First-principles data

Calculations on Ta substituting for Nb in NbVInC (P-3m1) (1 in 8) with optB88-vdW yield a density of states N(E) averaged over approximately E$_F$ ± 0.4 eV of 0.598 states/eV per atom. Calculations on Ta substituting for Zr (site 2 of 2) in Zr2WMoS8 (Pm) (1 in 8) with r²SCAN+D3(BJ) yield a density of states N(E) averaged over approximately E$_F$ ± 0.4 eV of 0.509 states/eV per atom. Calculations on a $\mathrm{O_{N}}$ center in Hf$_4$CN (#109) (1 in 6) with MVS yield a density of states N(E) averaged over approximately E$_F$ ± 0.4 eV of 0.376 states/eV per atom. Calculations on a neutral $\mathrm{Sb_{Se}}$ center (site 2 of 2) in SnLa$_4$SbSe$_2$ (#10) (32-atom cell) with r²SCAN+D3(BJ)+SOC yield a density of states N(E) averaged over approximately E$_F$ ± 0.4 eV of 0.298 states/eV per atom. With r²SCAN, we obtain for a neutral $\mathrm{Y_{Ca}}$ center in Ca$_2$YAu$_3$ intermetallic (#65) (24-atom cell) a density of states N(E) averaged over approximately E$_F$ ± 0.4 eV of 0.569 states/eV per atom. Calculations on a $\mathrm{Cu_{Au}}$ center (5-fold site) in Sr$_2$Au$_3$AgGa$_4$ intermetallic (#21) (1 in 9) with DFT-LDA yield a density of states N(E) averaged over approximately E$_F$ ± 0.4 eV of 0.452 states/eV per atom. Calculations on a neutral $\mathrm{Ti_{Ru}}$ center in Ti$_3$RuPd$_4$ intermetallic (#123) (32-atom cell) with HSE yield a density of states N(E) averaged over approximately E$_F$ ± 0.4 eV of 0.418 states/eV per atom. Calculations on a neutral $\mathrm{Ir_{Y}}$ center in Y$_2$IrNi intermetallic (#123) (32-atom cell) with HSEsol yield a density of states N(E) averaged over approximately E$_F$ ± 0.4 eV of 0.476 states/eV per atom. With BEEF-vdW, we obtain for Ti$_2$Pd$_9$Al intermetallic (#123) a density of states N(E) averaged over approximately E$_F$ ± 0.4 eV of 0.477 states/eV per atom. With AM05, we obtain for Rh$_3$CoNi$_3$Al$_7$ intermetallic (#1) a density of states N(E) averaged over approximately E$_F$ ± 0.4 eV of 0.508 states/eV per atom. Calculations on W substituting for Mn in Heusler MnCo2Si (Fm-3m) (1 in 8) with r²SCAN yield a density of states N(E) averaged over approximately E$_F$ ± 0.4 eV of 0.256 states/eV per atom, a spin polarisation near the Fermi level of 97.61 %, a total spin moment per cell of 39 μB and a largest atomic spin magnetic moment of 3.286 μB. With GGA-PBEsol, we obtain for Fe$_2$CoPt$_3$ intermetallic (#123) a density of states N(E) averaged over approximately E$_F$ ± 0.4 eV of 0.924 states/eV per atom, a spin polarisation near the Fermi level of -39.98 % and a largest atomic spin magnetic moment of 2.851 μB. With WC, we obtain for a neutral $\mathrm{Va_{Ru}}$ center in RuFe$_2$Ga intermetallic (#216) (32-atom cell) a density of states N(E) averaged over approximately E$_F$ ± 0.4 eV of 1.037 states/eV per atom, a spin polarisation near the Fermi level of -7.59 %, a total spin moment per cell of 40.4 μB and a largest atomic spin magnetic moment of 2.679 μB. With GGA-PBEsol, we obtain for a neutral $\mathrm{Al_{Zr}}$ center (site 5 of 5) in Zr$_{12}$AgAl$_3$ intermetallic (#123) (32-atom cell) a density of states N(E) averaged over approximately E$_F$ ± 0.4 eV of 0.942 states/eV per atom. With HSE, we obtain for a neutral $\mathrm{Va_{Ba}}$ center in BaCaLa$_2$Rh intermetallic (#123) (30-atom cell) a density of states N(E) averaged over approximately E$_F$ ± 0.4 eV of 0.815 states/eV per atom. Calculations on a neutral $\mathrm{Va_{Ti}}$ center in TiMo$_5$Al$_2$ intermetallic (#115) (32-atom cell) with HSE yield a density of states N(E) averaged over approximately E$_F$ ± 0.4 eV of 0.461 states/eV per atom. Calculations on TiAuAl$_2$ intermetallic (#123) with GGA-PBEsol yield a density of states N(E) averaged over approximately E$_F$ ± 0.4 eV of 0.483 states/eV per atom. With r²SCAN+rVV10+SOC, we obtain for Y$_4$Bi$_3$ intermetallic (#220) a density of states N(E) averaged over approximately E$_F$ ± 0.4 eV of 0.938 states/eV per atom. Calculations on Zn substituting for In in Ca2Pt3InAl4 (P-4m2) (1 in 4) with r²SCAN+SOC yield a density of states N(E) averaged over approximately E$_F$ ± 0.4 eV of 0.446 states/eV per atom. Calculations on Y$_2$Co$_{17}$ intermetallic (#166) with r²SCAN yield a density of states N(E) averaged over approximately E$_F$ ± 0.4 eV of 0.934 states/eV per atom, a spin polarisation near the Fermi level of -68.45 % and a largest atomic spin magnetic moment of 1.952 μB. With GGA-PBEsol, we obtain for a neutral As vacancy in NaZr2AsTe2 (R-3m) (24-atom cell) a density of states N(E) averaged over approximately E$_F$ ± 0.4 eV of 0.425 states/eV per atom. With N12, we obtain for Bi substituting for Ge in MnGaGe (P4/nmm) (1 in 8) a density of states N(E) averaged over approximately E$_F$ ± 0.4 eV of 0.616 states/eV per atom, a spin polarisation near the Fermi level of -41.28 %, a total spin moment per cell of 12.24 μB and a largest atomic spin magnetic moment of 1.823 μB. Calculations on Y$_{21}$Se$_{12}$Cl$_2$ (#2) (middle pair) with HSE yield a density of states N(E) averaged over approximately E$_F$ ± 0.4 eV of 0.570 states/eV per atom. With HSE, we obtain for Si substituting for Ga (site 1 of 3) in Sr2Cu3Ga4Ge (P-4m2) (12.5% Si) a density of states N(E) averaged over approximately E$_F$ ± 0.4 eV of 0.325 states/eV per atom. Calculations on MgCd$_7$Ga intermetallic (#42) with GGA-PBEsol yield a density of states N(E) averaged over approximately E$_F$ ± 0.4 eV of 0.344 states/eV per atom, a maximum zone-centre phonon frequency ω$_{max}$ of the modelled cell of 193.2 cm⁻¹ and an energy relative to the composition-weighted average of MgCd$_8$ and MgGa$_8$ in their I4/mmm forms of 12.53 meV atom⁻¹. With r²SCAN, we obtain for a neutral $\mathrm{Va_{Ca}}$ center in calcium scandium platinum silicide Ca$_2$ScPt$_4$Si$_3$ (#21) (30-atom cell) (remark: doubtful: the average over energy may be far from the value at the Fermi level itself, and can even change the other way) a density of states N(E) averaged over approximately E$_F$ ± 0.4 eV of 0.517 states/eV per atom. Calculations on a neutral $\mathrm{As_{S}}$ center (site 2 of 2) in Sc$_4$SiAsS$_2$ (#10) (32-atom cell) with HISS yield a density of states N(E) averaged over approximately E$_F$ ± 0.4 eV of 0.174 states/eV per atom. Calculations on a $\mathrm{Ta_{Zr}}$ center (13-fold site) in Zr$_6$CoIn$_2$ intermetallic (#189) (1 in 18) with optB88-vdW yield a density of states N(E) averaged over approximately E$_F$ ± 0.4 eV of 1.139 states/eV per atom. Calculations on a $\mathrm{Bi_{Sb}}$ center in hafnium gallium antimonide Hf$_6$GaSb$_2$ (#189) (1 in 6) with HSE yield a density of states N(E) averaged over approximately E$_F$ ± 0.4 eV of 0.285 states/eV per atom. Calculations on HfZr2Ta3N6 (P3m1) with HSE yield a density of states N(E) averaged over approximately E$_F$ ± 0.4 eV of 0.239 states/eV per atom. Calculations on W$_2$Ta$_2$ZrHf$_3$Si$_4$ (#6) with GGA-PBEsol yield a density of states N(E) averaged over approximately E$_F$ ± 0.4 eV of 0.281 states/eV per atom and an energy relative to the composition-weighted average of Hf$_2$TaWSi$_2$ and Zr$_2$TaWSi$_2$ in their Pmn21 forms of 0.074 meV atom⁻¹. With HSE, we obtain for a neutral $\mathrm{Va_{Bi}}$ center (site 1 of 3) in La$_2$RhBi$_4$ intermetallic (#115) (28-atom cell) a density of states N(E) averaged over approximately E$_F$ ± 0.4 eV of 0.500 states/eV per atom.